RhO(chd) adsorbed on Rh(211), chd: 1,3-cyclohexadiene by rev-vdW-DF2 → shortest bond between an Rh atom of the adsorbate and an Rh atom of the surface 2.59 Å, d(C_ads–Rh_surf), shortest 2.14 Å, d(O_ads–Rh_surf), shortest 1.88 Å, maximum C-C bond length within the adsorbate 1.54 Å, internal Rh-C bond length of the adsorbate 2.14 Å, internal Rh-O bond length of the adsorbate 1.89 Å